Compound & Space group & Case & Theory & Remark & Result \\
\hline
α-cristobalite SiO2(101) with 4.9 single silanols per nm² & - & band of the torsion of OH bonded to Si (the lower in wavenumber of 2 such; one mode per cell) at the reacting site after the step O-SiMe3* + SiH2(NEt2)2 → O-SiH2(NEt2)* + SiMe3(NEt2) (earlier: SiMe3(NMe2) binds at O-H and loses NMe2 as HNMe2), 1.6 nm² cell & GGA-PBEsol & such values missed their lab check in r2SCAN+rVV10; the product may have lower forms & harm. freq. 882 cm^-1 \\
a free-standing (010) film of 6 cation layers cut from antipolar orthorhombic (Pbca) HfO2 & - & indexed on a 10.0 × 5.2 × 5.0 Å cell, with 2 × (O replaced by NH) on each face per 50 Å² cell & one-shot HSE06 on r2SCAN+rVV10 orbitals and geometries & this method missed its lab check; sensitive to the arrangement of H; the k-mesh can miss a band edge & depth of the bulk valence band maximum below the average of the two surface vacuum levels 8.71 eV \\
Cu substituting for Si at the (011) twin boundary in MnP-type NiSi & - & 1.51 solute atoms per nm² & r2SCAN + Landauer transport & this method missed its lab check on pure metals' clean boundaries; the solute hardly binds there; the solute's site lies off the boundary plane; may not be converged & solute-induced increase in specific grain boundary resistance 0.2 fΩ m²; specific resistance (resistance × area) 2.03 fΩ m²; electron reflection coefficient R (mean) 53.4 %; G/A (Landauer) 0.2623 ×10¹⁵ S/m² \\
amorphous Al$_2$O$_3$ on the ($\bar{2}$01) surface of β-Ga$_2$O$_3$ & - & O atom (bonded to 3 Ga at 1.82 to 1.98 Å; 4.4 Å from the defect's centre; 5.9 Å into the β-Ga2O3 from the interface) at an O vacancy with added 2 H (charge +4; 2.5 Å into the β-Ga2O3 from the interface) in a stack & r2SCAN ΔSCF on HSE06 geometries & atoms' shifts narrowly missed their lab check; one small model of the interface; the glass has partly ordered; includes a wider rearrangement of the stack; atoms move off their sites; the passivant doesn't stay bonded at the defect & core-level O 1s binding-energy shift relative to the mean line inside the β-Ga$_2$O$_3$ without the defect 0.60 eV \\
amorphous GaZnO_x (Ga/Zn = 5/1) & - & Ga atom (bonded to 4 O; 3.59 Å from the defect) at interstitial H (charge -1; as H on metal; nearest metals Ga at 1.5 Å, Zn at 2.2 Å, Ga at 2.7 Å, Ga at 3.0 Å and Ga at 3.3 Å) & LAK on r2SCAN geometries & such values missed their lab check; a learned potential made the glass; usually not the lowest form at this charge; includes a lasting rearrangement of the glass & C_Q (e²qQ/h) of ⁷¹Ga -19.6 MHz \\
pre-reaction complex of the gas-phase protolysis Ta(CH$_3$O)(CH$_3$)$_3$Cl + CH$_3$OH → Ta(CH$_3$O)$_2$(CH$_3$)$_3$ + HCl & - & singlet state & PW6B95-D3(BJ)//ωB97X-D3(BJ) & not checked against measurements & H − H(separated reactants) at 298 K -25.7 kJ mol⁻¹ \\
Si-I & - & Sn-Ga pair (Sn$_\text{Si}$–Ga$_\text{Si}$), total magnetic moment 1 μB for q = 0 and 0 μB for q = -1 & HSE06 + one-dimensional multiphonon theory & the pair isn't bound at some charges; from an extrapolated curve; near or past the s-wave limit, so it only shows fast capture; such values missed their lab check badly, and real capture can be far faster & direct NMP hole capture cross section, 300 K, charge state -1 3.5e-13 cm²; direct NMP hole capture cross section, 150 K, charge state -1 5.3e-13 cm²; direct NMP hole capture cross section, 450 K, charge state -1 2.7e-13 cm²; hole trapping coefficient at room temperature via direct multiphonon emission, trap charge state -1 prior to capture 5.5e-06 cm³/s; E$_a$ of the hole-capture cross-section σ$_p$(T) around 300 K (initial charge state q = -1) -0.02 eV \\
gaseous Co(SiCl3)(CO)4 & - & name: tetracarbonyl(trichlorosilyl)cobalt & G0W0@ωB97X-D3(BJ)//ωB97X-D3(BJ) & not checked against measurements & ionization energy of occupied level 13, counted from the highest, degenerate levels grouped 16.5 eV; ionization energy of occupied level 14, counted from the highest, degenerate levels grouped 17.0 eV; ionization energy of occupied level 15, counted from the highest, degenerate levels grouped 17.3 eV; ionization energy of occupied level 16, counted from the highest, degenerate levels grouped 18.0 eV; ionization energy of occupied level 17, counted from the highest, degenerate levels grouped 19.5 eV; ionization energy of occupied level 18, counted from the highest, degenerate levels grouped 20.3 eV \\
amorphous InZnO_x (In/Zn = 5/1) & - & O atom (bonded to 1 In and 3 Zn; 2.81 Å from the defect) at interstitial H (charge -1; as a hydroxyl; nearest metals Zn at 2.5 Å, Zn at 2.7 Å, In at 2.8 Å, In at 2.8 Å and In at 2.9 Å) & r²SCAN & not checked against measurements; a learned potential made the glass; it may ionize in a larger cell; metals trap two of the electrons, and in HSE06 such forms are almost never as stable as charge +1; without the cell's charged background, about 0.2 eV higher per unit of positive charge; with the core hole its sign may differ & ΔE$_B$(O 1s, initial state) with respect to the pristine-film O average 0.05 eV; O 1s binding energy shift without final-state effects, relative to the same atom in the absence of the defect -0.04 eV \\
breaking of the Cd-S bond in a cluster model of CdS, Cd(OH)(H$_2$O)$_2$-SH, on reaction with HCl in the aqueous phase & - & 3 extra explicit H2O, [preassociated etchant] = 1 M, via initial coordination of the entering group to the metal & PBE0-D3(BJ)/SMD//B3LYP-D4 & this method missed its lab check; includes the metal's uptake of water; the metal may hold too few waters & G$_{rel}$ of the reactant complex (RC) at 25 °C, with the infinitely separated reactants set to zero -68.3 kJ mol⁻¹; G(TS1) − G(separated reactants) for Cd–Cl formation at 25 °C -59.7 kJ mol⁻¹; relative Gibbs energy ΔG of the intermediate (bond uncleaved, incoming non-water group bound to the metal, 25 °C, separated reactants as zero) -89.7 kJ mol⁻¹; G(TS2) − G(separated reactants) for the Cd–S bond-breaking step at 25 °C -22.3 kJ mol⁻¹; free energy of the product complex with respect to the isolated reactants at 25 °C -29.9 kJ mol⁻¹ \\
amorphous Si3N4 with 4.3 NH2 and 4.3 NH per nm² & - & etch step (*N)2(*NH)SiF + HF(g) → (*N)2SiF2 + *NH2 (HF breaking the Si-N back bond (to *NH)), at the Si that starts bonded to F at 1.61, N at 1.70, N at 1.78 and N at 1.82 Å, whose 1.70 Å bond breaks, 1.16 nm² cell & rev-vdW-DF2//r2SCAN+rVV10 & not checked against measurements; a proton is already shared or passed in the adsorbed state; one patch of a glass that a learned potential made; one site of one small amorphous model; the surface is metastable, as it has a lower form & reactant adsorption energy (negative if bound) -0.78 eV \\
V_O–H complex near the a-HfO$_2$/a-Al$_2$O$_3$ interface & - & distance from interface 1 into the amorphous Al$_2$O$_3$: 0.1 Å & r²SCAN & one site in one model; a lower structure may be missing; the passivant doesn't stay bonded at the defect; binding against interstitial H probably comes from the glass's unlike sites, not an attraction; its depth differs with its charge; not checked against measurements & H binding energy relative to interstitial H 4.6 Å into a-Al$_2$O$_3$, positive if bound, E$_F$ at midgap of a-HfO$_2$ 0.49 eV \\
(11$\bar{2}$0) face of 4H-SiC, initially bare, after adsorbing 14.9 HF per square nanometre & - & removal of one surface atom as SiF4(g), periodic surface cell, 1.07 nm² in area & rev-vdW-DF2//r2SCAN+rVV10 & not checked against measurements; a rebuilt layer, which a real surface needn't reach; an upper bound & lowest-energy removal cost among the sites examined, any ligands taken off the surface 2.95 eV \\
gas-phase protolysis MnCp2 + CH3OH → Mn(CH3O)Cp + CpH & - & - & PBE0-D3(BJ)//ωB97X-D3(BJ) & the same calculation in ωB97M-V missed its lab check on activation energies; the saddle lies below the separated products; a ground state's spin is unsure & activation enthalpy at 298 K (from separated reactants, sextet path) 16.9 kJ/mol \\
gaseous LaCp(SH) & - & name: (cyclopentadienyl)(sulfanyl)lanthanum & ωB97M-V//ωB97X-D3(BJ) & not checked against measurements & electron affinity E(optimized neutral) − E(optimized anion) 0.80 eV \\
added Sr atom in hydrogenated amorphous silicon carbide with 42% H (SiC:H) & - & E$_F$ halfway between the valence and conduction band edges & r²SCAN & not checked against measurements; the glass is a bond-switching model; no lower charge was tried & equilibrium charge state 0.00 e \\
gas-phase protolysis WH(NH2)Cp2 + NH3 → W(NH2)2Cp2 + H2 & - & - & ωB97X-D3(BJ) & - & new W–N bond length in the first product 2.07 Å; BO_Mayer(W–N) of the new bond in product 1 1.03; charge on W in the first product from Hirshfeld population analysis 0.41 e; interatomic distance for the second product's new H-H bond 0.76 Å; Mayer BO (new H-H bond, product 2) 1.00 \\
MoSi$_2$ & I4/mmm, #139 & O trapped at a vacancy of Mo, O coordinated by 3 Si, vacancy formation energy included, O referenced to O$_2$ gas and removed Mo to elemental Mo & r²SCAN & not checked against measurements; vacancy energies converge slowly with the cell's size in this crystal & energy of solution ΔE$_{sol}$ (ZPE not included) 1.76 eV; solution energy E$_{sol}$ including zero-point energy 1.79 eV \\
adsorbate-free (10$\bar{1}$0) surface of wurtzite-type ZnO & - & reaction SiH(NMe2)3 → SiH(NMe2)2* + NMe2* (dissociative adsorption), slab model with a 1.34 nm² lateral cell & r2SCAN+rVV10 & crowded by its periodic images; the saddle may be that of another motion & ZPE(TS) − ZPE(adsorbed state) -0.03 eV; ΔE$_{ZPE}$ of the TS with respect to the separated reactants -0.05 eV \\
wurtzite AlN & - & H-Ca pair (H$_\text{i}$–Ca$_\text{Al}$), total magnetic moment 1 μB for q = +1 and 0 μB for q = 0 & HISS & - & mass-weighted displacement ΔQ between charge states +1 and 0 1.47 amu^½ Å; largest shift in atomic position between the relaxed +1 and 0 charge states 0.14 Å \\
initially bare Al(100), after adsorbing 6.3 I per nm² & - & 1.27 nm² cell & r2SCAN+rVV10 & a rebuilt layer, which a real surface needn't reach; from a provisional projection & initial-state average ICOHP of the back bonds to Al left unbroken, for surface Al that gains 1 added I neighbours -1.99 eV; ⟨ICOHP⟩ of intact Al–Al backbonds, after modification, surface Al with 1 added I -1.78 eV \\
Cu at the Σ5 (310)[001] symmetric tilt grain boundary in fcc Ir & - & substituting for Ir, 4.28 solute atoms per nm² & r2SCAN + Landauer transport & this method missed its lab check on pure metals' clean boundaries; may not be converged & solute-induced increase in specific grain boundary resistance -0.052 fΩ m²; specific resistance (resistance × area) 0.737 fΩ m²; electron reflection coefficient R (mean) 60.1 %; G/A (Landauer) 0.8151 ×10¹⁵ S/m² \\
aqueous conversion of [Hg(C2H7NO)(OH)]⁺ (T-shaped, singlet, ligand bound by 1 alcohol OH and 1 amine N, protonated at coordinated alcohol O) to [Hg(C2H7NO)(OH)(H2O)]⁺ (T-shaped, singlet, ligand bound by 1 amine N, protonated at alcohol O) & - & balanced by liquid water; ligand, in any protonation state: ethanolamine & ωB97M-V/SMD//B3LYP-D4 with 12 explicit outer waters and a learned potential's vibrations & not checked against measurements; unsure by about 10 kJ/mol & Gibbs energy change under standard-state conditions at 25 °C 4.0 kJ mol⁻¹ \\
a-InGaZnO$_4$ terminated by OH at an areal density of 6.9 nm⁻² & - & band of the O-H stretch of hydrogen-bonded OH bonded to Ga and In (one mode per cell) at the reacting site after the step O-H* + O-AlCl2* → (O)2AlCl* + HCl (earlier: AlCl3 monomer binds at O-H and loses Cl as HCl), computational cell 1.2 nm² in area & GGA-PBEsol & not checked against measurements; one small patch, and a learned potential made the glass; other bonds also changed, which the equation doesn't show; the product may have lower forms; rough, from few k-points & integrated IR absorption intensity per cell, summed over both in-plane polarisations 4300 km/mol \\